{"compound": "lutetium nickel borocarbide", "space_group": "I4/mmm", "method": "RPBE", "DOS near EF (about ±0.2 eV) [states/eV per atom]": 0.488}
{"compound": "Sm2Mn2Fe15 intermetallic", "space_group": "R-3m", "method": "PBE", "lattice constant a [Å]": 8.358, "c [Å]": 12.36}
{"compound": "NaLuS2", "space_group": "R-3m", "method": "PBE+D3", "calculated VBM–CBM gap [eV]": 2.4}
{"compound": "scandium indium selenide (ScInSe3)", "space_group": "I-4m2", "system": "under biaxial strain of +3% in the (001) plane", "method": "PBEsol", "average volume per atom [A^3/atom]": 27}
{"compound": "alpha-Si3N4", "space_group": "P31c", "system": "+0.5% biaxial strain in the (0001) plane", "method": "PBE", "lattice constant a [Å]": 7.848, "c [Å]": 5.645, "crystallographic density Dx [g/cm³]": 3.094, "average distance from each atom to its closest neighbor [Å]": 1.743, "shortest N–neighbor distance in the first coordination shell [Å]": 1.736, "maximum distance from N to its first-shell neighbors [Å]": 1.763, "measured": "unstrained Si3N4 (α, P31c): a = 7.76, c = 5.62 Å, density 3184 kg/m³"}
{"compound": "AgPd6AuSn4", "space_group": "C2/m", "system": "+2% biaxial strain in the (001) plane", "method": "PET-OMAD-S (machine-learned potential)", "average volume per atom [A^3/atom]": 17}
{"compound": "RbLuAg8Sb4", "space_group": "C2/m", "method": "PBE", "calculated VBM–CBM gap [eV]": 0.0}
{"compound": "HfZr3CN3", "space_group": "Amm2", "system": "[001] axis strained by -3.6%, remaining dimensions unchanged", "method": "PBE", "calculated VBM–CBM gap [eV]": 0.0}
{"compound": "copper iron selenide (Cu2FeSe3)", "space_group": "P-6m2", "method": "AM05", "remark": "not the ground state", "calculated VBM–CBM gap [eV]": 0.0}
{"compound": "SnSi3Ge4", "space_group": "R3m", "system": "-1.2% biaxial strain in the (10-10) plane", "method": "LDA", "relative change in the (10-10) interplanar spacing [%]": 0.776}
{"compound": "barium aluminum zirconium oxide (BaAl2ZrO6)", "space_group": "P4/mmm", "method": "r2SCAN", "average volume per atom [A^3/atom]": 10}
{"compound": "ordered HgS0.875Se0.125", "space_group": "P3m1", "method": "MACE-MPA-0 (machine-learned potential)", "formation energy from the elements [eV atom⁻¹]": -0.1}
{"compound": "SbTe", "space_group": "Fm-3m", "method": "PBEsol", "remark": "doubtful", "DOS near EF (about ±0.2 eV) [states/eV per atom]": 0.719, "mean Fermi velocity ⟨vF⟩ [10⁵ m/s]": 12.52}
{"compound": "MgCd2Zn3O6", "space_group": "C222", "method": "HSE06@PBE", "calculated smallest valence-to-conduction band gap at the same k-point [eV]": 2.023}
{"compound": "Ag5CuSn2 intermetallic", "space_group": "Pmm2", "method": "optB88-vdW", "DOS near EF (about ±0.2 eV) [states/eV per atom]": 0.291}
{"compound": "platinum diselenide", "system": "two-dimensional (2D) nanosheet", "method": "HSE06", "calculated smallest valence-to-conduction band gap at the same k-point [eV]": 2.194}
{"compound": "Pd3Ag3Sn2 intermetallic", "space_group": "Pmm2", "method": "PET-OMat-S (machine-learned potential)", "remark": "without LO-TO splitting", "top zone-centre optical mode [cm-1]": 172}
{"compound": "ordered Hf0.6Zr0.4N", "space_group": "R-3m", "system": "under biaxial strain of +2% in the (0001) plane", "method": "PBE", "lattice constant a [Å]": 3.295, "c [Å]": 38.89, "crystallographic density Dx [g/cm³]": 10.74, "average distance from each atom to its closest neighbor [Å]": 2.289, "shortest N–neighbor distance in the first coordination shell [Å]": 2.274, "maximum distance from N to its first-shell neighbors [Å]": 2.337}
{"compound": "WMoS2Se2", "space_group": "Pm", "system": "under biaxial strain of +3% in the (001) plane", "method": "PBE+D3(BJ)", "lattice constant a [Å]": 5.735, "b [Å]": 3.313, "c [Å]": 12.38, "crystallographic density Dx [g/cm³]": 7.175, "average distance from each atom to its closest neighbor [Å]": 2.466, "shortest Mo–neighbor distance in the first coordination shell [Å]": 2.415}
{"compound": "ordered Hf0.5Ti0.5N", "space_group": "P4/mmm", "system": "under +1.2% shear between [100] and [001]", "method": "vdW-DF", "DOS near EF (about ±0.2 eV) [states/eV per atom]": 0.445, "mean Fermi velocity ⟨vF⟩ [10⁵ m/s]": 6.852, "ΔE vs. the undeformed cell [meV atom⁻¹]": 0.604, "σ_shear [GPa]": 1.509}
{"compound": "Mg2Hg3SeTe4", "space_group": "Imm2", "method": "PET-MAD-S 1.6 (machine-learned potential)", "compression modulus [GPa]": 39}
{"compound": "NiCu intermetallic", "space_group": "Fdd2", "method": "MACE-MPA-0 (machine-learned potential)", "average volume per atom [A^3/atom]": 11}
{"compound": "InGa4AsSb4", "space_group": "R3m", "method": "AM05", "remark": "doubtful", "DOS near EF (about ±0.2 eV) [states/eV per atom]": 0.039}
{"compound": "SnGeS3Se", "space_group": "P1", "method": "HSE06@PBE", "calculated smallest valence-to-conduction band gap at the same k-point [eV]": 2.882}